Simulation summary

Formula	System	Method	Result
Pt in place of one Ni atom 4.0 Å below the Ni/Si-terminated NiSi(111) surface	axes b < a < c	rev-vdW-DF2	height of Pt relative to the top atomic plane of the clean surface -3.93 Å; Pt displacement from the ideal lattice site 0.05 Å; distance between Pt and the closest Si atom 2.38 Å; distance between Pt and the closest Ni atom 2.69 Å; Bader charge on Pt -1.47 e; maximum host-atom displacement 0.15 Å
Al/Ru-terminated RuAl(110) with one Ru atom in the outermost plane replaced by Pt	-	rev-vdW-DF2	height of Pt relative to the top atomic plane of the clean surface -0.04 Å; Pt displacement from the ideal lattice site 0.02 Å; distance between Pt and the closest Al atom 2.59 Å; distance between Pt and the closest Ru atom 2.97 Å; Bader charge on Pt -1.99 e; maximum host-atom displacement 0.03 Å
Pt-substituted Al(111) (one host atom replaced in the top layer)	-	rev-vdW-DF2	height of Pt relative to the top atomic plane of the clean surface -0.34 Å; Pt displacement from the ideal lattice site 0.34 Å; distance between Pt and the closest Al atom 2.59 Å; Bader charge on Pt -2.60 e; maximum host-atom displacement 0.12 Å
Pt_Rh defect 0.2 Å beneath the Al/Rh-terminated (110) surface of RhAl	-	rev-vdW-DF2	height of Pt relative to the top atomic plane of the clean surface -0.14 Å; Pt displacement from the ideal lattice site 0.05 Å; distance between Pt and the closest Al atom 2.54 Å; distance between Pt and the closest Rh atom 2.97 Å; Bader charge on Pt -2.12 e; maximum host-atom displacement 0.04 Å